Simulation summary

DFT (PBE) gives CsKPtCl3Br3 (R3m) (remark: doubtful) a directional harmonic mean hole mass ⟨1/m_h*⟩⁻¹ of 1.892 mₑ.
PBEsol+D3(BJ) predicts that CdHgS2 (P-4m2) (remark: doubtful: the gap is so narrow that the bands may be inverted) has a directional harmonic mean hole mass ⟨1/m_h*⟩⁻¹ of 0.107 mₑ.
DFT-LDA gives Ga3AlAs4 (P3m1) (at 4 gigapascals) a directional harmonic mean hole mass ⟨1/m_h*⟩⁻¹ of 0.166 mₑ.
DFT-LDA predicts that ferroelectric lithium tantalate (R3c) (under uniaxial strain of -0.5% in the [11-20] direction) (remark: doubtful) has a directional harmonic mean hole mass ⟨1/m_h*⟩⁻¹ of 2.190 mₑ.